Li2RhPtGa4 (R-3m), In substituting for Ga (14-fold site), under +2% of biaxial strain in the (0001) plane ({111} on the underlying cubic axes), 1 in 16 by DFT (PBE) -> electronic DOS in a window of about ±0.4 eV centered on the Fermi energy 0.333 states/eV per atom
Fe<sub>9</sub>CoPt<sub>2</sub> (P2/m) by DFT-LDA -> electronic DOS in a window of about ±0.4 eV centered on the Fermi energy 1.037 states/eV per atom, spin polarization around the Fermi energy -31.17 %, max. atomic spin moment m<sub>s</sub> 2.608 μB